Simulation summary

| Formula | Symmetry | Functional | Conduction-band effective mass [m_e] |
|---|---|---|---|
| CaMgS$_{2}$ | #63 | r2SCAN meta-GGA | 0.57 |
| InBN2 | I-42d | r2SCAN meta-GGA | 0.32 |
| HfSn$_{2}$S$_{5}$Se | #8 | optB86b-vdW | 0.85 |
| YInNb$_{2}$O$_{8}$ | #3 | r2SCAN meta-GGA | 1.97 |